Computed values

r²SCAN gives Rh (fcc) sigma-3 (112)[1-10] symmetric tilt grain boundary containing P (substitutional at the most open Rh site, one solute per 0.71 nm²) (remark: this method missed its lab check) a segregation energy from a substitutional site in bulk Rh (negative if bound) of -0.17 eV.